Relaxed structures from a DFT study of Si2H6 adsorbed on bare In0.5Ga0.5As(110)

They can include metastable forms and reference structures, such as a clean host or a free molecule. Learned potentials proposed many of the starting structures, and made any amorphous part.

A slab (As30Ga15H6In15Si2), relaxed in r2SCAN+rVV10 with the first 24 atoms held:
68
Lattice="10.1604 0 0 -0.0606 14.3474 0 0 0 30" pbc="T T F"
As 9.29 2.441 5
As 2.495 7.223 5.001
As 5.863 12.005 5.002
As 2.868 0.101 5.187
As 6.235 4.884 5.186
As 9.6 9.665 5.185
In 0.324 0.246 5.726
In 3.692 5.027 5.726
In 7.057 9.808 5.729
Ga 7.025 2.679 5.833
Ga 0.23 7.46 5.834
Ga 3.598 12.243 5.835
As 5.894 1.146 7.337
In 0.028 3.471 7.277
As 9.26 5.927 7.338
In 3.393 8.253 7.279
As 2.467 10.711 7.339
In 6.761 13.036 7.279
Ga 3.418 1.101 7.382
Ga 6.785 5.884 7.382
Ga -0.008 10.668 7.379
As 2.648 3.445 7.492
As 6.013 8.226 7.495
As 9.381 13.01 7.493
As 5.926 4.773 9.441
As 9.294 9.547 9.435
As 2.499 14.335 9.439
In 6.854 2.32 9.47
As 9.476 2.279 9.537
Ga 3.44 4.686 9.489
In 0.049 7.087 9.49
As 2.676 7.053 9.537
Ga 6.809 9.47 9.487
As 6.045 11.834 9.536
In 3.42 11.878 9.484
Ga 0.015 14.261 9.478
As 2.534 3.519 11.484
As 5.906 8.299 11.482
As 9.275 13.095 11.459
As 6.072 1.024 11.593
Ga 0.068 3.454 11.606
As 9.434 5.801 11.641
Ga 3.44 8.239 11.592
As 2.644 10.584 11.631
Ga 6.81 13.035 11.58
In 3.449 1.062 11.698
In 6.805 5.834 11.712
In 0.017 10.64 11.685
Ga 0.336 7.388 13.139
Ga 3.685 12.171 13.14
Ga 7.104 2.543 13.193
In 7.047 9.817 13.241
In 0.282 0.23 13.277
In 3.669 5.035 13.252
As 9.471 2.594 13.789
As 2.68 7.385 13.786
As 6.034 12.158 13.77
As 6.134 4.637 13.983
As 9.516 9.449 13.97
As 2.712 14.22 13.976
H 6.437 1.123 14.67
H 9.046 13.34 14.736
Si 6.753 0.708 16.081
Si 8.526 13.592 16.124
H 5.533 0.069 16.627
H 8.173 12.268 16.69
H 7.054 1.95 16.836
H 9.655 14.177 16.893

A slab (As30Ga15H6In15Si2), relaxed in r2SCAN+rVV10 with the first 24 atoms held:
68
Lattice="10.1604 0 0 -0.0606 14.3474 0 0 0 30" pbc="T T F"
As 9.29 2.441 5
As 2.495 7.223 5.001
As 5.863 12.005 5.002
As 2.868 0.101 5.187
As 6.235 4.884 5.186
As 9.6 9.665 5.185
In 0.324 0.246 5.726
In 3.692 5.027 5.726
In 7.057 9.808 5.729
Ga 7.025 2.679 5.833
Ga 0.23 7.46 5.834
Ga 3.598 12.243 5.835
As 5.894 1.146 7.337
In 0.028 3.471 7.277
As 9.26 5.927 7.338
In 3.393 8.253 7.279
As 2.467 10.711 7.339
In 6.761 13.036 7.279
Ga 3.418 1.101 7.382
Ga 6.785 5.884 7.382
Ga -0.008 10.668 7.379
As 2.648 3.445 7.492
As 6.013 8.226 7.495
As 9.381 13.01 7.493
As 5.926 4.773 9.441
As 9.295 9.547 9.436
As 2.499 14.335 9.44
In 6.854 2.32 9.471
As 9.477 2.279 9.538
Ga 3.441 4.686 9.489
In 0.05 7.087 9.49
As 2.676 7.053 9.537
Ga 6.81 9.469 9.488
As 6.045 11.834 9.536
In 3.42 11.878 9.484
Ga 0.016 14.261 9.477
As 2.535 3.519 11.483
As 5.906 8.299 11.482
As 9.275 13.096 11.458
As 6.072 1.024 11.594
Ga 0.069 3.455 11.606
As 9.434 5.801 11.641
Ga 3.44 8.239 11.592
As 2.644 10.584 11.63
Ga 6.81 13.035 11.58
In 3.449 1.062 11.698
In 6.805 5.834 11.712
In 0.017 10.641 11.685
Ga 0.336 7.389 13.139
Ga 3.684 12.172 13.139
Ga 7.106 2.544 13.193
In 7.049 9.818 13.241
In 0.282 0.23 13.276
In 3.67 5.035 13.252
As 9.473 2.595 13.79
As 2.68 7.386 13.786
As 6.033 12.158 13.769
As 6.134 4.637 13.983
As 9.518 9.45 13.97
As 2.712 14.22 13.976
H 6.444 1.128 14.673
H 9.043 13.335 14.725
Si 6.758 0.704 16.082
Si 8.533 13.592 16.116
H 5.539 0.061 16.625
H 8.186 12.269 16.688
H 7.057 1.944 16.843
H 9.667 14.18 16.876

A slab (As30Ga15H6In15Si2), relaxed in r2SCAN+rVV10 with the first 24 atoms held:
68
Lattice="10.1604 0 0 -0.0606 14.3474 0 0 0 30" pbc="T T F"
As 9.29 2.441 5
As 2.495 7.223 5.001
As 5.863 12.005 5.002
As 2.868 0.101 5.187
As 6.235 4.884 5.186
As 9.6 9.665 5.185
In 0.324 0.246 5.726
In 3.692 5.027 5.726
In 7.057 9.808 5.729
Ga 7.025 2.679 5.833
Ga 0.23 7.46 5.834
Ga 3.598 12.243 5.835
As 5.894 1.146 7.337
In 0.028 3.471 7.277
As 9.26 5.927 7.338
In 3.393 8.253 7.279
As 2.467 10.711 7.339
In 6.761 13.036 7.279
Ga 3.418 1.101 7.382
Ga 6.785 5.884 7.382
Ga -0.008 10.668 7.379
As 2.648 3.445 7.492
As 6.013 8.226 7.495
As 9.381 13.01 7.493
As 5.927 4.773 9.441
As 9.294 9.547 9.436
As 2.501 14.335 9.44
In 6.855 2.32 9.471
As 9.477 2.278 9.537
Ga 3.442 4.687 9.488
In 0.049 7.087 9.49
As 2.676 7.053 9.537
Ga 6.809 9.47 9.487
As 6.045 11.834 9.537
In 3.421 11.877 9.484
Ga 0.017 14.261 9.477
As 2.537 3.519 11.483
As 5.906 8.3 11.482
As 9.276 13.096 11.459
As 6.075 1.023 11.595
Ga 0.071 3.455 11.604
As 9.434 5.801 11.641
Ga 3.44 8.239 11.592
As 2.645 10.584 11.63
Ga 6.811 13.033 11.582
In 3.452 1.063 11.697
In 6.806 5.836 11.712
In 0.018 10.64 11.685
Ga 0.336 7.388 13.139
Ga 3.687 12.172 13.138
Ga 7.109 2.545 13.191
In 7.045 9.818 13.245
In 0.29 0.23 13.272
In 3.671 5.037 13.251
As 9.477 2.594 13.789
As 2.68 7.386 13.786
As 6.034 12.16 13.774
As 6.136 4.637 13.982
As 9.516 9.45 13.969
As 2.718 14.222 13.975
H 6.445 1.123 14.695
H 9.062 13.331 14.731
Si 6.855 0.794 16.104
Si 8.568 13.605 16.123
H 8.173 12.296 16.697
H 5.657 0.239 16.779
H 7.254 2.068 16.755
H 9.725 14.15 16.88
